| Compound | Space group | Case | Theory | Result |
|---|---|---|---|---|
| Nb3VW2 | P3m1 | - | PBEsol | DOS within ~0.4 eV of E_F 1.002 states/eV per atom; Hill-averaged shear modulus G_H 52.82 GPa; Young's modulus (Voigt–Reuss–Hill average) 147.1 GPa; highest Gamma-point phonon wavenumber of the calculated cell 265.1 cm⁻¹; excess enthalpy over a mechanical mixture of P3̄m1 V₂W and P3̄m1 Nb₂W 28.70 meV/atom; Poisson's ratio from the Hill-averaged bulk and shear moduli 0.392 |
| hexagonal Ti₂NbAlC₂ | P6₃mc, No. 186 | - | PET-OMat-S (machine-learned potential) | K_0 167 GPa |
| Al2TeSe4 | I4/m | - | PET-OMat-S (machine-learned potential) | ΔE_f -0.62 eV per atom |
| TiWS2Te2 | P-6m2 | +2% uniaxial strain along [11-20], other dimensions held | r2SCAN | largest local magnetic moment (spin contribution) 0.101 Bohr magnetons |